Simulation summary

We ran HSE06 ΔSCF on r²SCAN geometries on an O atom (neighbours Zn at 2.01 Å (which has 4 O), Zn at 2.03 Å (5 O), In at 2.05 Å (4 O), In at 2.25 Å (4 O); 2.44 Å from the defect) at an O vacancy (charge 0; the missing O was bonded to 4 In; nearest metals In at 1.7 Å, In at 1.8 Å, In at 2.5 Å, Zn at 2.9 Å and In at 2.9 Å) in amorphous oxide of In and Zn in the atomic ratio 1:2 (remark: not checked against measurements; a learned potential made the glass; includes a lasting rearrangement of the glass) and found that its core-level O 1s binding-energy shift (relative to its element's mean in the defect-free film) is 0.16 eV.
We ran r²SCAN ΔSCF on an O atom (neighbours In at 2.10 Å (which has 6 O), In at 2.14 Å (6 O), In at 2.18 Å (6 O); 3.24 Å from the defect) at interstitial H (charge -1; as H on metal; nearest metals In at 1.8 Å, Zn at 1.8 Å, In at 2.8 Å, Zn at 2.8 Å and Zn at 3.0 Å) in a-InGaZnO (In:Ga:Zn = 3:1:2) (remark: not checked against measurements; a learned potential made the glass; usually not the lowest form at this charge; includes a lasting rearrangement of the glass; without the cell's charged background, about 0.2 eV higher per unit of positive charge) and found that its core-level O 1s binding-energy shift (relative to its element's mean in the defect-free film) is -0.77 eV.
We ran HSE06 ΔSCF on r²SCAN geometries on an O atom (of a hydroxyl; neighbours In at 2.15 Å (which has 5 O), In at 2.19 Å (6 O); H at 0.972 Å; 0.97 Å from the defect) at interstitial H (charge +1; as a hydroxyl; nearest metals Zn at 2.6 Å, In at 2.6 Å, In at 2.7 Å, Ga at 3.4 Å and Ga at 3.4 Å) in amorphous InGaZnO4 cooled from the melt at 270 K/ps (remark: a learned potential made the glass; without the cell's charged background, about 0.2 eV higher per unit of positive charge) and found that its core-level O 1s binding-energy shift (relative to its element's mean in the defect-free film) is 1.78 eV.
When an O atom (bonded to 3 Ti at 2.18 to 2.25 Å and 2 Zr at 2.26 to 2.27 Å; 1.3 Å outside the electrode's outer plane that the polarization points towards) in a stack of orthorhombic Hf0.5Zr0.5O2 capacitor with TiN(111) electrodes is calculated with PBEsol ΔSCF on r²SCAN geometries (remark: atoms' shifts narrowly missed their lab check; one small model of the interface; the stack's own moments are left out; the shift's zero is unsure by a few tenths of an eV), the core-level O 1s binding-energy shift (relative to the mean line 3 to 5.5 Å from the metal in the orthorhombic Hf0.5Zr0.5O2) is -0.09 eV, the initial-state part of the O 1s shift (relative to the mean line 3 to 5.5 Å from the metal in the orthorhombic Hf0.5Zr0.5O2) is 0.45 eV and the final-state (screening) part of the O 1s shift (relative to the mean line 3 to 5.5 Å from the metal in the orthorhombic Hf0.5Zr0.5O2) is -0.54 eV.
We ran r²SCAN ΔSCF on r²SCAN+rVV10 geometries on an O atom (in C10H14IrO4; bonded to C; accepting 2 H bonds from O) of the adsorbed product of the step O-H* + Ir(acac)3 → O-Ir(acac)2* + Hacac on hydroxylated α-Al2O3(0001), with 15.3 bridging OH per nm² (coverage 0.73 per nm²) (remark: not checked against measurements; the product may have lower forms) and found that its core-level O 1s binding-energy shift (relative to O bonded to C and Ir in gaseous Ir(acac)3) is -2.11 eV, its initial-state part of the O 1s shift (relative to O bonded to C and Ir in gaseous Ir(acac)3) is -1.58 eV and its final-state (screening) part of the O 1s shift (relative to O bonded to C and Ir in gaseous Ir(acac)3) is -0.53 eV.
When an O atom (bonded to 2 Al at 1.73 to 1.84 Å and 1 Mg at 1.93 Å; bonded to the added Mg; 3.8 Å into the amorphous Al2O3 from the electrode's outer plane) at Mg on Al's site (2.5 Å into the amorphous Al2O3 from the electrode's outer plane) in a stack of Mo(110)/a-Al2O3/Mo(110) stack with 6.2 extra O atoms per nm² is calculated with LAK ΔSCF on r²SCAN geometries (remark: atoms' shifts narrowly missed their lab check; one small model of the interface; the stack has a lower, rebuilt form), the core-level O 1s binding-energy shift (relative to the same atom without the defect) is -0.91 eV.
When an antimony substitutional on yttrium (Sb_Y) in cubic yttrium(III) oxide [Ia-3] (charge -2, on the Y site with 6 O at 2.25 to 2.33 Å, atom: O with 1 Sb at 2.11 Å and 3 Y at 2.20 to 2.32 Å, 2.1 Å from the defect) is calculated with PBEsol ΔSCF on r²SCAN geometries (remark: such values missed their lab check), the core-level O 1s binding-energy shift (relative to the perfect crystal) is -0.28 eV.
We ran r²SCAN ΔSCF on an O atom (neighbours Ga at 1.82 Å (which has 4 O), In at 2.09 Å (6 O), In at 2.18 Å (5 O); 2.33 Å from the defect) at interstitial H (charge -1; as H on metal; nearest metals Zn at 1.6 Å, In at 1.9 Å, Ga at 2.8 Å, In at 2.9 Å and In at 2.9 Å) in a-InGaZnO (In:Ga:Zn = 1:2:1) (remark: not checked against measurements; a learned potential made the glass; usually not the lowest form at this charge; without the cell's charged background, about 0.2 eV higher per unit of positive charge) and found that its core-level O 1s binding-energy shift (relative to its element's mean in the defect-free film) is -0.57 eV.
When an O atom (in OH; bonded to H, and to 3 Mo of the surface; one of 2 alike) of reacted H2O2 (split into 2 × OH (on Mo)) on Mo(110), with half a layer of O in threefold hollows (2×1) (coverage 0.89 per nm²) is calculated with r²SCAN ΔSCF on r²SCAN+rVV10 geometries (remark: not checked against measurements; other products may be lower), the core-level O 1s binding-energy shift (relative to O bonded to H and O in gaseous H2O2, after adding the adsorbate-free surface's work function) is -3.67 eV, the initial-state part of the O 1s shift (relative to O bonded to H and O in gaseous H2O2, after adding the adsorbate-free surface's work function) is 0.52 eV and the final-state (screening) part of the O 1s shift (relative to O bonded to H and O in gaseous H2O2, after adding the adsorbate-free surface's work function) is -4.19 eV.
We ran LAK ΔSCF on r²SCAN geometries on the O atom (of those within 4 Å) whose 1s level changes most at an O vacancy (charge 0) in amorphous oxide of In and Zn in the atomic ratio 1:3 (remark: not checked against measurements; a learned potential made the glass; most sites may ionize in a larger cell; some sites aren't minima in HSE06; some sites include a lasting rearrangement of the glass) and found that its core-level O 1s binding-energy shift (relative to its element's mean in the defect-free film, mean over 16 sites) is -0.15 eV, its core-level O 1s binding-energy shift (relative to its element's mean in the defect-free film, lowest of 16 sites) is -0.85 eV, its core-level O 1s binding-energy shift (relative to its element's mean in the defect-free film, highest of 16 sites) is 0.49 eV, its scatter (1σ) of the core-level O 1s binding-energy shift (over 16 sites) is 0.32 eV, its core-level O 1s binding-energy shift (relative to its element's mean in the defect-free film, mean over the 3 sites where it's bonded to 3 In and 1 Zn) is -0.36 eV and its core-level O 1s binding-energy shift (relative to its element's mean in the defect-free film, mean over the 8 sites where it's bonded to 1 In and 3 Zn) is -0.06 eV.
We ran r²SCAN ΔSCF on an O atom (of a hydroxyl; neighbours Ga at 1.96 Å (which has 5 O), In at 2.26 Å (6 O); H at 0.993 Å; 0.99 Å from the defect) at interstitial H (charge -1; as a hydroxyl; nearest metals Ga at 2.6 Å, In at 2.7 Å, In at 2.8 Å, In at 2.9 Å and Zn at 2.9 Å) in amorphous In-Ga-Zn oxide (In:Ga:Zn = 1:4:1) (remark: a learned potential made the glass; metals trap two of the electrons, and in HSE06 such forms are almost never as stable as charge +1; includes a lasting rearrangement of the glass; without the cell's charged background, about 0.2 eV higher per unit of positive charge) and found that its core-level O 1s binding-energy shift (relative to its element's mean in the defect-free film) is -0.06 eV.
When an O atom (bonded to 1 Ti at 1.98 Å and 2 Zr at 2.04 to 2.17 Å; 2.5 Å from the defect's centre; 1.9 Å into the monoclinic ZrO2(010) from the electrode's outer plane) at an O vacancy (2.0 Å into the monoclinic ZrO2(010) from the electrode's outer plane) in a stack of monoclinic ZrO2(010) between TiN(001) electrodes with 5.5 more O per nm² is calculated with PBEsol ΔSCF on r²SCAN geometries (remark: atoms' shifts narrowly missed their lab check; one small model of the interface; includes a wider rearrangement of the stack; atoms move off their sites; the defect has rebonded away from its first site), the core-level O 1s binding-energy shift (relative to the same atom without the defect) is 0.49 eV, the initial-state part of the O 1s shift (relative to the same atom without the defect) is 0.20 eV and the final-state (screening) part of the O 1s shift (relative to the same atom without the defect) is 0.29 eV.
When an O atom (bonded to 3 Hf at 2.01 to 2.27 Å; 1.7 Å from the defect's centre; 3.5 Å into the amorphous HfO2 from the electrode's outer plane) at an O vacancy (2.0 Å into the amorphous HfO2 from the electrode's outer plane) in a stack of amorphous HfO2 between TiN(001) electrodes is calculated with r²SCAN ΔSCF (remark: atoms' shifts narrowly missed their lab check; one small model of the interface; the stack has a lower, rebuilt form), the core-level O 1s binding-energy shift (relative to the same atom without the defect) is 0.65 eV.
We ran LAK ΔSCF on r²SCAN geometries on an O atom (neighbours In at 2.07 Å (which has 4 O), In at 2.13 Å (4 O), In at 2.26 Å (5 O), In at 2.29 Å (5 O); 3.95 Å from the defect) at an O vacancy (charge +2; the missing O was bonded to 4 In; nearest metals In at 2.2 Å, In at 2.3 Å, In at 2.3 Å, In at 2.7 Å and In at 3.6 Å) in amorphous In2O3 (remark: not checked against measurements; a learned potential made the glass; includes a lasting rearrangement of the glass; without the cell's charged background, about 0.2 eV higher per unit of positive charge) and found that its core-level O 1s binding-energy shift (relative to its element's mean in the defect-free film) is 1.08 eV.
We ran r²SCAN ΔSCF on monoclinic HfO2 [P21/c] (atom: O with 3 Hf at 2.04 to 2.14 Å) (remark: such values missed their lab check) and found that its core-level O 1s binding-energy shift (relative to the mean over O's sites in the perfect crystal) is -0.24 eV.
We ran r²SCAN ΔSCF on an O atom (bonded to 2 Al at 1.83 to 1.89 Å and 1 La at 2.39 Å; bonded to the added La; 4.2 Å into the amorphous Al2O3 from the electrode's outer plane) at La on Al's site (3.6 Å into the amorphous Al2O3 from the electrode's outer plane) in a stack of amorphous Al2O3 between TiN(001) electrodes with 5.2 more O per nm² (remark: atoms' shifts narrowly missed their lab check; one small model of the interface; the stack has a lower, rebuilt form; includes a wider rearrangement of the stack; atoms move off their sites; the shift's zero is unsure by a few tenths of an eV) and found that its core-level O 1s binding-energy shift (relative to the mean line 3 to 5.5 Å from the metal in the amorphous Al2O3 without the defect) is -0.91 eV.
When an O atom (bonded to 2 Si at 1.58 to 1.66 Å with an angle of 137°; 1.6 Å from the defect's centre; 1.8 Å into the amorphous SiO2 from the interface) at a Si dangling bond (backed by two O and one Si) (charge +1; 1.0 Å into the amorphous SiO2 from the interface) in a stack of SiO2 film on the Si(110) substrate is calculated with HSE06 ΔSCF (remark: atoms' shifts narrowly missed their lab check; one small model of the interface), the core-level O 1s binding-energy shift (relative to the mean line inside the amorphous SiO2 without the defect) is 0.62 eV.
We ran r²SCAN ΔSCF on r²SCAN+rVV10 geometries on an O atom (bonded to H and C; donating an H bond to N) of intact adsorbed HCOOH on bare AlN (10-10) substrate (1.08 nm⁻² coverage) (remark: not checked against measurements; at best metastable, as a reacted form is lower) and found that its core-level O 1s binding-energy shift (relative to O bonded to H and C in gaseous HCOOH) is -3.98 eV, its initial-state part of the O 1s shift (relative to O bonded to H and C in gaseous HCOOH) is -1.99 eV and its final-state (screening) part of the O 1s shift (relative to O bonded to H and C in gaseous HCOOH) is -1.99 eV.
We ran HSE06 ΔSCF on r²SCAN geometries on a vacancy on the zirconium sublattice complexed with a tungsten substitutional on hafnium (V_Zr–W_Hf) in HZO [Pc] (polar orthorhombic phase, Hf and Zr in alternate (001) planes, charge -2, atom: O with 1 W at 1.78 Å and 1 Zr at 2.25 Å, 1.8 Å from the defect) (remark: such values missed their lab check) and found that its core-level O 1s binding-energy shift (relative to the same site in the perfect crystal) is 0.52 eV and its core-level O 1s binding-energy shift (relative to the mean over O's sites in the perfect crystal) is 0.28 eV.
When an O atom (bonded to C, and to Al of the surface) of intact adsorbed acetic acid on bare NiAl (110) substrate (1.08 nm⁻² coverage) is calculated with RPBE ΔSCF on r²SCAN+rVV10 geometries (remark: not checked against measurements; at best metastable, as a reacted form is lower), the core-level O 1s binding-energy shift (relative to O bonded to C in gaseous AcOH, after adding the adsorbate-free surface's work function) is -0.87 eV.
We ran PBEsol ΔSCF on HSE06 geometries on an O atom (bonded to 2 Si at 1.61 to 1.62 Å with an angle of 125°; 1.3 Å into the amorphous SiO2 from the interface) in a stack of amorphous SiO2 with an amorphous Al2O3 overlayer (remark: atoms' shifts narrowly missed their lab check; one small model of the interface; includes this model's interface dipole) and found that its core-level O 1s binding-energy shift (relative to the mean line inside the amorphous Al2O3) is 0.58 eV, its initial-state part of the O 1s shift (relative to the mean line inside the amorphous Al2O3) is 0.12 eV and its final-state (screening) part of the O 1s shift (relative to the mean line inside the amorphous Al2O3) is 0.46 eV.
We ran r²SCAN ΔSCF on an O atom (of a hydroxyl; neighbours Zn at 2.02 Å (which has 3 O), Zn at 2.06 Å (5 O), In at 2.29 Å (5 O); H at 0.978 Å; 0.98 Å from the defect) at interstitial H (charge -1; as a hydroxyl; nearest metals Zn at 2.3 Å, Zn at 2.3 Å, Zn at 2.5 Å, In at 2.7 Å and In at 3.1 Å) in a-InGaZnO (In:Ga:Zn = 4:2:3) (remark: a learned potential made the glass; it may ionize in a larger cell; metals trap two of the electrons, and in HSE06 such forms are almost never as stable as charge +1; without the cell's charged background, about 0.2 eV higher per unit of positive charge) and found that its core-level O 1s binding-energy shift (relative to its element's mean in the defect-free film) is 1.38 eV.
When an O atom (of a hydroxyl; neighbours In at 2.24 Å (which has 6 O), In at 2.28 Å (6 O), In at 2.36 Å (6 O); H at 0.974 Å; 0.97 Å from the defect) at interstitial H (charge +1; as a hydroxyl; nearest metals In at 2.5 Å, In at 2.6 Å, In at 2.7 Å, In at 2.9 Å and In at 3.1 Å) in amorphous In-Ga-Zn oxide (In:Ga:Zn = 10:1:1) is calculated with LAK ΔSCF on r²SCAN geometries (remark: a learned potential made the glass; includes a lasting rearrangement of the glass; without the cell's charged background, about 0.2 eV higher per unit of positive charge), the core-level O 1s binding-energy shift (relative to its element's mean in the defect-free film) is 2.12 eV.
We ran r²SCAN ΔSCF on HSE06 geometries on an O atom (bonded to 3 Hf at 2.12 to 2.34 Å; 3.5 Å from the defect's centre; 2.1 Å into the amorphous HfO2 from the interface) at an O vacancy (charge +2; 4.4 Å into the amorphous HfO2 from the interface) in a stack of amorphous In3GaZn2O8 with an amorphous HfO2 overlayer (remark: atoms' shifts narrowly missed their lab check; one small model of the interface; includes a wider rearrangement of the stack; atoms move off their sites; the defect has rebonded away from its first site; includes this model's interface dipole) and found that its core-level O 1s binding-energy shift (relative to the mean line inside the amorphous In3GaZn2O8 without the defect) is 0.18 eV.